First-principles data

DFT-r2SCAN gives the (114) surface of Y-Au-Ga compound YAu₂Ga₂ in I4/mmm a surface energy γ of 1.05 J/m^2.
r2SCAN+rVV10 gives Rb2AgBiCl6 in I4/m a volume per atom of 29.4 Å3/atom.
r2SCAN+rVV10 predicts that PbICl in F4̄3m has a volume per atom of 34.4 Å3/atom.
r2SCAN+U predicts that calcium iron oxide (Ca₄FeO₅) in R3̄m has a signed distance to the hull of all other phases (positive above) of 27 meV per atom.
r2SCAN+U predicts that cesium cobalt oxide (CsCoO₂) in Pna2₁ has a calculated Eg of 1.74 eV.
PBEsol+DMFT at 600 K, paramagnetic predicts that scandium chromium oxide (ScCrO₃) in R3c (double counting: following, kelvin: 600) has a PM-phase electronic gap within DMFT of 2.6 eV, a max. long-lived local moment mz (DMFT, PM phase) of 2.9 Bohr magnetons and a largest instantaneous local magnetic moment along one axis from DMFT of 3.05 Bohr magnetons.
DFT-r2SCAN gives ThNi2B2 in C2/c a ΔHf of -0.52 eV per atom.
DFT-HSE06 gives thallium tantalum selenide (Tl₃TaSe₄) in I4̄3m a net magnetization of 0.00 μ_B/atom.
DFT-HSE06 predicts that rubidium lithium tantalum oxide (Rb₂LiTaO₄) in I4̄ has a calculated Eg of 5.76 eV.
DFT-r2SCAN gives barium strontium zirconium oxide (BaSrZrO₄) in C2/m a calculated Eg of 3.76 eV.
r2SCAN+rVV10 gives TaBS in P3̄m1 a volume per atom of 14.0 Å3/atom.
the RPA on formation and cohesion (on PBEsol's orbitals) gives titanium vanadium carbide (TiVC₂) in Fd3̄m (remark: from hcp Ti) a ΔEf^RPA of -0.71 eV per atom.